Simulation summary

Compound, Symmetry, System, Functional, Result
ZrTiSe3Te, P3m1, -, r2SCAN+rVV10, volume 25.3 Å³ per atom
Al4BSb5, R3m, -, DFT (r2SCAN), volume 27.3 Å³ per atom
Ba2PbGeO6, P21, -, MACE-MPA-0 (machine-learned potential), formation energy -2.10 eV per atom
ordered GaP0.4As0.4Sb0.2, R3m, -0.5% biaxial strain in the (10-10) plane, DFT (r2SCAN), strain normal to the (10-10) plane 0.276 %